DFT results

## MgO2Zn (space group Pm, No. 6), +1.5% shear strain between [001] and [010]
DFT (PBEsol) results
computed band gap: 1.57 eV
observed: Mg0.5Zn0.5O (alloy): band gap 4.5 eV (film, metastable solid solution)

## RuCo (space group R-3m)
PET-OMat-S (machine-learned potential) results
mean atomic volume: 12.4 Å³/atom

## NiRu (space group P4/mmm, No. 123)
DFT-LDA results
remark: without LO-TO splitting
ω_max(Γ): 249 cm⁻¹

## hexagonal GaInO3 (space group P63/mmc, No. 194), +2% biaxial strain in the (0001) plane, other dimensions held
DFT (PBEsol) results
directionally averaged hole effective mass (harmonic mean): 1.540 m_e
strain energy: 11.06 meV per atom
mean biaxial stress (tension positive): 7.705 GPa

## B2HgLiSi2 (space group P-3m1, No. 164), at 3 GPa
DFT (PBE) results
density of states within about 0.2 eV of the Fermi energy: 0.242 states/eV per atom

## delta3-molybdenum mononitride, +4.5% shear strain between [0001] and [1-100]
DFT (PBEsol) results
remark: doubtful: the cells may differ in a second way, such as a distortion that only some of them made, so their differences needn't come from the stated change
nearest-neighbor distance averaged over all atoms: 2.111 angstrom
distance from molybdenum to the closest atom in its first coordination shell: 2.097 angstrom
d_max from Mo to its first coordination shell: 2.231 angstrom

## HfO6Pb2Ti (space group Pmm2, No. 25)
DFT (PBEsol) results
remark: without LO-TO splitting
ω_max(Γ): 721 cm⁻¹

## LuO8V2Y (space group I-4m2, No. 119)
DFT (PBE) results
mean atomic volume: 13.2 Å³/atom

## AsAl2BN4 (space group Pm), +0.75% biaxial strain in the (001) plane
DFT (PBE) results
average electron effective mass: 0.96 m_e

## CdPt3 (space group Pm-3m, No. 221)
RPBE results
remark: doubtful: it includes the strain energy of another functional's geometry
ΔEf: -0.18 eV/atom

## As4GaIn5P2 (space group Cm, No. 8)
PET-OMAD-S+D3(BJ) (machine-learned potential) results
Hill-averaged shear modulus GH: 27.57 GPa
Young's modulus E in the Hill approximation: 72.21 GPa
Poisson's ratio (Voigt–Reuss–Hill average): 0.310
empirical Vickers hardness estimate: 4.163 GPa
polycrystalline longitudinal sound velocity: 4.282 km s⁻¹
transverse elastic wave velocity in the polycrystal: 2.249 km s⁻¹

## CoLa2NbS6 (space group P4/mmm, No. 123)
MACE-MPA-0 (machine-learned potential) results
ΔEf: -1.16 eV/atom

## CdSbS2Br (space group C2/m), -1.5% uniaxial strain along [100]
DFT (PBEsol) results
strain energy: 0.747 meV per atom
σ_uniaxial (tensile > 0): -0.654 GPa

## GeSn (space group F-43m, No. 216)
WC results
ΔEf: 0.02 eV/atom

## Co4MnO8Sb (space group C2/m, No. 12)
PBE+U results
mean atomic volume: 11.5 Å³/atom

## nickel diantimonide (space group Pnnm, No. 58), -1.2% biaxial strain in the (001) plane
DFT (PBEsol) results
density of states within about 0.2 eV of the Fermi energy: 0.422 states/eV per atom

## HfN2Zr (space group P-6m2, No. 187), +2.4% biaxial strain in the (0001) plane
DFT (PBE) results
remark: doubtful
average Fermi velocity: 4.539 10⁵ m/s

## PZT 50/50 (space group Pmm2, No. 25)
DFT (PBE) results
computed band gap: 2.30 eV

## As2Co2Sr (space group I4/mmm, No. 139), +6.75% shear strain between [001] and [110]
DFT (PBEsol) results
computed band gap: 0.00 eV

## MgO6Sr2Te (space group P4/mmm, No. 123), at 4 GPa
SevenNet-0 (machine-learned potential) results
mean atomic volume: 12.8 Å³/atom

## O3VY (space group Imma, No. 74)
r2SCAN+rVV10 results
density of states within about 0.2 eV of the Fermi energy: 0.407 states/eV per atom
near-EF spin polarization: 100 %
maximum local spin moment: 1.820 μ_B
observed: O3VY (phase not stated): ordered moment 1 μB (for V, C-type phase between 77 and 116 K, noncollinear, neutron scattering)

## PbGe3O8 (space group Immm)
DFT (PBEsol) results
ΔEf: -1.47 eV/atom

## LiNaNbO6Ta (space group R3, No. 146)
SCAN results
computed minimum vertical band gap: 3.751 eV

## CdMg2O6Zn3 (space group R3, No. 146)
DFT (PBEsol) results
unit cell dimension a: 5.736 angstrom
unit-cell edge length c: 15.71 angstrom
ρ_calc: 5.043 g cm⁻³
nearest-neighbor distance averaged over all atoms: 1.982 angstrom
distance from cadmium to the closest atom in its first coordination shell: 2.157 angstrom
d_max from Cd to its first coordination shell: 2.198 angstrom

## Hf2TiN2 (space group R3m)
SevenNet-0 (machine-learned potential) results
K0: 171 GPa

## BaI2Na4S2 (space group P4/mmm, No. 123)
DFT (PBE) results
ΔEf: -1.33 eV/atom

## GeSi (space group P-3m1, No. 164)
MS2 results
computed minimum vertical band gap: 0.570 eV

## Si5Sn (space group P3m1, No. 156), -1.2% biaxial strain in the (0001) plane
DFT (PBEsol) results
mean atomic volume: 21.8 Å³/atom

## GeO8PbSi2 (space group P3m1, No. 156)
AM05 results
directionally averaged hole effective mass (harmonic mean): 2.137 m_e

## C2SiTi (space group P63mc, No. 186)
PET-OMat-S (machine-learned potential) results
elastic stiffness c44: 57.64 GPa
Poisson's ratio (Voigt–Reuss–Hill average): 0.306
polycrystalline longitudinal sound velocity: 9.054 km s⁻¹
transverse elastic wave velocity in the polycrystal: 4.783 km s⁻¹
elastic-constant Debye temperature TD: 697.1 K

## CoMnNi6 (space group C2/m, No. 12), -1% biaxial strain in the (001) plane
DFT (PBE) results
d_max from Co to its first coordination shell: 2.497 angstrom
relative change in the (001) interplanar spacing: 0.949 %

## C4Hf3Nb3 (space group P3m1, No. 156), at 7.5 GPa
DFT (PBEsol) results
density of states within about 0.2 eV of the Fermi energy: 0.479 states/eV per atom